Calculated properties

WMo<sub>2</sub>Fe<sub>3</sub>Ge<sub>3</sub> (space group P3m1, #156) was studied in r2SCAN, where its average volume per atom equals 14.5 A^3/atom.
The (001) surface of Ti<sub>3</sub>InGa<sub>2</sub> (space group Pmma, #51) (slab: large) was studied in BEEF-vdW, on RPBE's structures, where its ΔE<sub>ads</sub> of H* (DFT, BEEF-vdW) equals -0.15 eV, its ΔE<sub>ads</sub> of N* (DFT, BEEF-vdW) equals -1.67 eV and its hydrogen adsorption energy minus nitrogen adsorption energy with the BEEF-vdW functional equals 1.52 eV.
Ni<sub>2</sub>ZrSb (space group P6<sub>3</sub>/mmc, #194) was studied in r2SCAN, where its E<sub>f</sub> equals -0.59 eV/atom.
AgAl<sub>27</sub>Sn<sub>14</sub>Te<sub>14</sub> (space group P1, #1) was studied in HSEsol, where its calculated band gap E<sub>g</sub> equals 0.68 eV.
Within r2SCAN, HfTi<sub>2</sub>In<sub>2</sub>C<sub>2</sub> (space group R-3m, #166) is found to have a mass density of 7.98 g/cm^3, an energy relative to competing phases of 39 meV atom⁻¹, an E<sub>coh</sub> of 5.84 eV/atom and a density of states at the Fermi energy of 0.41 per eV per atom.
ZnCoVO4 (space group Imma) was studied in r2SCAN+U, where its maximum magnetic moment on an individual atom equals 2.58 Bohr magnetons, its magnetization equals 0.00 T and its lowest energy among non-FM spin configurations, referenced to FM equals -2 meV per magnetic atom.
Within r2SCAN, Hf<sub>5</sub>Pt<sub>2</sub>In<sub>4</sub> (space group Pnma, #62) is found to have an E<sub>f</sub> of -0.62 eV/atom.
Within r2SCAN, NiZn<sub>3</sub> (space group P6<sub>3</sub>/mmc, #194) is found to have an average volume per atom of 12.6 A^3/atom.
Within r2SCAN, the (10-10) surface of W<sub>2</sub>AlC (space group P6<sub>3</sub>/mmc, #194) is found to have a surface formation energy of 1.86 J/m².
Within r2SCAN, Al<sub>3</sub>V<sub>3</sub>O<sub>8</sub> (space group R-3m, #166) is found to have a maximum magnetic moment on an individual atom of 1.95 Bohr magnetons and a lowest energy among non-FM spin configurations, referenced to FM of -198.7 meV per magnetic atom.
ScSbF8 (space group C2/m) was studied in r2SCAN, where its E<sub>f</sub> equals -3.15 eV/atom.
Ca<sub>4</sub>Al<sub>6</sub>O<sub>12</sub>(O<sub>2</sub>) (space group R3m, #160) was studied in HSE06, where its magnetic moment per atom equals 0.00 μB/atom.
CaTbAlTe4 (space group Pnma) was studied in r2SCAN+rVV10, where its mass density equals 5.00 g/cm^3 and its energy relative to competing phases equals 7 meV atom⁻¹.
Within r2SCAN, the (001) surface of Ni<sub>3</sub>PdAu<sub>2</sub> (space group C2/m, #12) is found to have a surface formation energy of 0.94 J/m².
Within HSE06, Sr3WO6 (space group P21/c) is found to have a calculated band gap E<sub>g</sub> of 4.55 eV.
Within PBEsol, CsSrMnCrN4 (space group Pbcm) is found to have a shear modulus of elasticity of 20 GPa and a Young's modulus of 53 GPa.
Within revTPSS, Ti<sub>4</sub>GaGe (space group P-6, #174) is found to have a magnetic moment per atom of 0.00 μB/atom.
Within the study of adsorption in HSE06 (starting from r2SCAN's structures), the (10-10) surface of Sc<sub>12</sub>Hf<sub>11</sub>WN<sub>24</sub> (space group P-6m2, #187) (remark: on one of two sides that nearly tie) is found to have an E<sub>ad</sub> of H using HSE06 of -1.11 eV.
Ca<sub>2</sub>HfTiO<sub>6</sub> (space group R3, #146) was studied in r2SCAN, where its mass density equals 5.23 g/cm^3 and its E<sub>coh</sub> equals 6.73 eV/atom.
Within r2SCAN, the (01-15) surface of α-GeTe is found to have a surface formation energy of 0.22 J/m².
Within r2SCAN, Y3N5 (space group P4/mmm) is found to have an E<sub>f</sub> of -1.32 eV/atom.
Within r2SCAN+rVV10, Cs5Sc2Te4 (space group P-3m1) is found to have an E<sub>f</sub> of -1.03 eV/atom.
Within r2SCAN, the (10-11) surface of Cu<sub>3</sub>AuO<sub>4</sub> (space group P-6m2, #187) is found to have a surface formation energy of 1.00 J/m².
NaNb<sub>6</sub>Ge<sub>6</sub>Sb<sub>6</sub> (space group P4/nmm, #129) was studied in r2SCAN+rVV10, where its mass density equals 7.79 g/cm^3, its energy relative to competing phases equals 37 meV atom⁻¹, its E<sub>coh</sub> equals 4.75 eV/atom and its density of states at the Fermi energy equals 0.30 per eV per atom.
Within r2SCAN+rVV10, NaSr<sub>2</sub>Zr<sub>5</sub>Zn<sub>14</sub> (space group R3m, #160) is found to have a magnetic moment per atom of 0.00 μB/atom.
Ba<sub>4</sub>Te<sub>3</sub>Br (space group I4/mmm, #139) was studied in r2SCAN+rVV10, where its magnetic moment per atom equals 0.00 μB/atom.
The (221) surface of A15 Nb<sub>3</sub>Ir was studied in r2SCAN, where its vacuum work function equals 3.83 eV.
Within r2SCAN, the (211) surface of YFe4P2 (space group P42/mnm) is found to have a surface formation energy of 1.61 J/m².
Within r2SCAN+rVV10, CsLi<sub>4</sub>AlAs<sub>2</sub>S (space group Ibam, #72) is found to have an average volume per atom of 20.5 A^3/atom.
Within r2SCAN, Hf<sub>3</sub>N<sub>4</sub> (space group P6<sub>3</sub>/m, #176) is found to have a mass density of 9.65 g/cm^3, an energy relative to competing phases of 121 meV atom⁻¹ and an E<sub>coh</sub> of 7.22 eV/atom. In experiments on Hf3N4 (cubic (c-Hf3N4), I-43d), the density is 13.06 g/cm³.
Within the study of doping limits (r2SCAN+rVV10, against HSE06's band edges), Si<sub>5</sub>Se (space group Cmcm, #63) is found to have a VBM-referenced Fermi energy at the hole-doping limit of -0.96 eV and an n-type dopability limit below the conduction-band minimum (CBM) of -0.95 eV.
Within HSE06, ZnAl<sub>2</sub>SiN<sub>4</sub> (space group Pc, #7) is found to have an E<sub>f</sub> of -1.18 eV/atom.